{"compound": "cubic Zn₄SeS₃", "space_group": "P4̄3m, No. 215", "system": "Pᵢ, atomically ordered alloy", "method": "DFT-r2SCAN", "remark": "this charge state isn't settled", "dNN(P–S) at q = +1 [angstrom]": 2.15}
{"compound": "free monolayer of h-BN", "system": "one impact of a neutral 15 eV Ar atom, incident along the normal, aimed at a point 0.1 Å from the middle of the widest gap between the top atoms, on a line that passes 1.35 Å from N at the top and 1.38 Å from B at the top, slab at 0 K", "method": "r2SCAN molecular dynamics", "remark": "not checked against measurements; one trajectory, not a mean", "kinetic energy Ek of Ar after scattering from the surface [eV]": 1.24, "E_f/Ei of the scattered Ar [%]": 8.3, "polar exit angle θf of scattered Ar, measured from the normal [°]": 4, "scattering angle θ of reflected argon (from the direction of incidence) [°]": 176}
{"compound": "non-crystalline In–Ga–Zn oxide with [In]:[Ga]:[Zn] = 3:1:2", "system": "O atom (bonded to 1 In and 2 Zn; 3.50 Å from the defect) at an O vacancy (charge 0; the missing O was bonded to 3 In and 1 Ga; nearest metals In at 1.9 Å, In at 2.1 Å, In at 2.3 Å, Ga at 2.9 Å and Zn at 3.3 Å)", "method": "HSE06 on r2SCAN geometries", "remark": "such values missed their lab check; a learned potential made the glass", "NQCC C_Q for ¹⁷O [MHz]": 4.53}
{"compound": "wurtzite-type ZnO(0001) capacitor with N-terminated HfN(111) electrodes at zero bias", "system": "monodomain ferroelectric 8 cation layers thick, rocksalt-structured HfN strained to be commensurate with it, sharp interfaces", "method": "r2SCAN+rVV10", "remark": "this method missed its lab check; an electrode reconstructed; sensitive to the k-mesh; carriers spilled into the film in r2SCAN+rVV10, so barriers and fields reflect a pinned band edge, not the interface; includes any change in the interface's bonding", "switching-induced shift of the electron injection barrier (P away from minus toward the electrode) [eV]": -0.92, "screening length λ_eff [angstrom]": -0.046}